Computed values

r²SCAN+rVV10 on rescaled r²SCAN geometries gives P_i diffusion in tetragonal Ti2N (P42/mnm) (at rest P takes a site of N and pushes that atom out) (remark: not checked against measurements; the lowest interstitial has a host atom off its site, which may take a high barrier to reach; in the undisturbed crystal it would dissolve less, bind to vacancies more strongly and perhaps move faster; a lower path may have been missed; reaching this path from the most stable site may cost more) an E_m along [001] (no ZPE) of 0.66 eV and an activation energy for migration parallel to [001] including r2SCAN zero-point energy of 0.64 eV.